DFT results

formula & system & theory & min. In bond length (most stable DW site) [Å] & net Bader charge of In at its preferred position at the wall [e] & smallest In bond length, lower-energy domain [Å] & QTAIM (Bader) net charge of In in its favored domain [e] \\
\hline
In_Ga at the 180° domain wall parallel to (21-30) in hexagonal wurtzite GaN & IDB* with kinks 2.5 u.c. apart, migration step = shift of the existing kinks, q = 0, A_wall = 87 Å² per defect & r²SCAN+rVV10 & 2.10 & 1.58 & 2.10 & 1.58 \\